When LiAg2 (P-3m1) is calculated with DFT (PBE) (remark: without LO-TO splitting), the highest zone-center phonon frequency is 352 cm-1.
We ran PET-OMat-S (machine-learned potential) on ordered CuIn0.5Al1.5 (Fmm2) (remark: without LO-TO splitting) and found that its highest zone-center phonon frequency is 273 cm-1.
When CoNi2Al3 (P21/m) is calculated with PET-OMat-S (machine-learned potential) (remark: without LO-TO splitting), the highest zone-center phonon frequency is 358 cm-1.
When Bi2Sb2Se3Te3 (Pm) is calculated with PET-MAD-S 1.6+D3(BJ) (machine-learned potential) (remark: without LO-TO splitting), the highest zone-center phonon frequency is 184 cm-1.
When Sb4SSe2Te3 (Cm) is calculated with PET-OMat-S+D3(BJ) (machine-learned potential) (remark: without LO-TO splitting), the highest zone-center phonon frequency is 211 cm-1.
We ran DFT (PBE) on La4BiSb (I4mm) (remark: without LO-TO splitting) and found that its highest zone-center phonon frequency is 124 cm-1.
We ran PET-OMAD-S (machine-learned potential) on HfTiN2 (Pmmn) (remark: without LO-TO splitting) and found that its highest zone-center phonon frequency is 580 cm-1.
When CoAgAl2 (P4/mmm) is calculated with PET-OMat-S (machine-learned potential) (remark: without LO-TO splitting), the highest zone-center phonon frequency is 351 cm-1.
When HfMoN2 (P-6m2) is calculated with MACE-MPA-0 (machine-learned potential) (remark: without LO-TO splitting), the highest zone-center phonon frequency is 437 cm-1.
When IrAgTe4 (P21/c) is calculated with PET-MAD-S 1.6 (machine-learned potential) (remark: without LO-TO splitting), the highest zone-center phonon frequency is 161 cm-1.
We ran MACE-MPA-0+D3(BJ) (machine-learned potential) on SnPtS4 (P2/m) (remark: without LO-TO splitting) and found that its highest zone-center phonon frequency is 330 cm-1.
We ran MACE-MPA-0 (machine-learned potential) on Fe2CoNi (P4/mmm) (remark: without LO-TO splitting) and found that its highest zone-center phonon frequency is 230 cm-1.